{"compound": "cubic gold", "space_group": "No. 225", "system": "60° dislocation with Burgers vector 1/2⟨110⟩, Burgers vector 1/2⟨110⟩, line along ⟨110⟩, glide plane (111), dipole array with cores 22 Å apart", "method": "RPBE on PBEsol geometries", "remark": "not checked against measurements", "dislocation line energy (core + elastic) [eV/Å]": 0.250}
{"compound": "RuOF4 + HCOOH → RuO(HCOO)F3 + HF TS (protolysis, gas phase)", "system": "singlet path", "method": "ωB97X-V", "magnitude of ν_imag [1/cm]": 101, "sum of Hirshfeld atomic charges Σq over the fragment from reactant 1 [e]": 0.01}
{"compound": "a 4-atom Mn cluster on Si(111), with one CH3 on each top Si atom", "system": "lowest form found, unreacted with the surface", "method": "HSE06+D3(BJ)//r²SCAN+rVV10", "remark": "the same calculation in r2SCAN+rVV10 missed its lab check; includes a change of depth between the clusters; another search's cluster is lower in this method; rests on an intact structure that is metastable against reacting with the surface", "E_frag (2 + 2 atoms, fragments adsorbed) [eV]": 2.96}
{"compound": "gaseous Rh(thd)(CO)", "system": "name: carbonyl(2,2,6,6-tetramethyl-3,5-heptanedionato)rhodium", "method": "G0W0@ωB97X-D3(BJ)//ωB97X-D3(BJ)", "remark": "not checked against measurements", "binding energy of occupied level 7, counted from the highest, with levels of like energy grouped [eV]": 11.1, "binding energy of occupied level 8, counted from the highest, with levels of like energy grouped [eV]": 11.9, "binding energy of occupied level 9, counted from the highest, with levels of like energy grouped [eV]": 12.8, "binding energy of occupied level 10, counted from the highest, with levels of like energy grouped [eV]": 13.1, "binding energy of occupied level 11, counted from the highest, with levels of like energy grouped [eV]": 13.2, "binding energy of occupied level 12, counted from the highest, with levels of like energy grouped [eV]": 13.7}